First-principles data

[PBEsol] O at the coincidence interface of Ir(111) with Ti(0001), one solute atom per 1.02 nm², matched at 16:13 surface cells, rotated by 13.9°, Ti strained by 2.7% and 2.7% (remark: the same calculation in r2SCAN missed its lab check; an idealized interface, with no sites tried inside the Ti; the interface's composition is only metastable; a lower structure may exist; a lower, rearranged form isn't counted; the conductor would break within itself first): Rice-Wang embrittlement energy per solute atom, signed negative for embrittlers and positive for cohesion enhancers, solute ending up on the Ti fracture surface = -1.38 eV
[RPBE] Cl substituting for Co at the coincidence interface of Si-terminated CoSi2(111) with Si-terminated 3C-SiC(111), one solute atom per 1.10 nm², matched at 9:13 surface cells, rotated by 13.9°, SiC strained by 1.5% and 1.5% (remark: the same calculation in r2SCAN missed its lab check; an idealized interface, with no sites tried inside the SiC; a lower, rearranged form isn't counted): ΔW_sep per solute atom (Rice-Wang), solute on the CoSi2 fracture surface, negative for embrittlement = -2.93 eV
[RPBE] Cl_Ni at the NiAl(110)//Ru(0001) CSL interface, one solute atom per 0.93 nm², matched at 8:15 surface cells, rotated by 30°, Ru strained by -0.2% and -2.2% (remark: the same calculation in r2SCAN missed its lab check; an idealized interface, with no sites tried inside the Ru; the conductor would break within itself first): ΔW_sep per solute atom (Rice-Wang), solute on the NiAl fracture surface, negative for embrittlement = -2.83 eV
[r2SCAN] Ag solute at the Cu(111)∥bcc-Ta(110) CSL interface, one solute atom per 0.78 nm², matched at 14:10 surface cells, rotated by 10.2°, Ta strained by 3.1% and -2.7% (remark: this method missed its lab check; an idealized interface, with no sites tried inside the Ta; the conductor would break within itself first): Rice-Wang embrittlement energy per solute atom, signed negative for embrittlers and positive for cohesion enhancers, solute ending up on the Ta fracture surface = -0.73 eV, W_sep(segregated) − W_sep(clean), solute on the Ta free surface = -0.15 J m-2
[r2SCAN] Mo(Sn) Σ3 (112)/[1-10] symmetric tilt grain boundary, bcc Mo host with Sn at the boundary, one solute atom per 0.73 nm² (remark: only its sign was checked against measurements): change in ideal work of separation per segregant atom, Rice-Wang thermodynamic model, segregant at its most favourable site on either fracture surface (negative if embrittling) = -2.34 eV, ΔW_sep (solute at its lowest-energy fracture-surface site) = -0.51 J m-2
[r2SCAN] RhAl (CsCl prototype), Σ5 (310)[001] symmetric tilt GB, P on Al site, one solute atom per 0.84 nm² (remark: not checked against measurements): change in ideal work of separation per segregant atom, Rice-Wang thermodynamic model, segregant at its most favourable site on either fracture surface (negative if embrittling) = -1.17 eV, ΔW_sep (solute at its lowest-energy fracture-surface site) = -0.22 J m-2, surface segregation energy from a substitutional site in bulk RhAl, solute at its most stable site on either fracture surface (negative if bound) = -2.83 eV
[RPBE] Cl at the fcc Cu Σ5 (210)[001] symmetric tilt GB, one solute atom per 0.86 nm² (remark: only its sign in r2SCAN was checked against measurements): Rice-Wang change in work of separation per solute atom, solute left in its as-cleaved position (negative if embrittling) = -2.68 eV
[RPBE] interstitial N at the coincidence interface of RuAl(110) with Si-terminated 3C-SiC(111), one solute atom per 1.64 nm², matched at 13:20 surface cells, rotated by 16.1°, SiC strained by 0.8% and -1.3% (remark: the same calculation in r2SCAN missed its lab check; an idealized interface, with no sites tried inside the SiC): ΔW_sep per solute atom (Rice-Wang), solute on the RuAl fracture surface, negative for embrittlement = -0.17 eV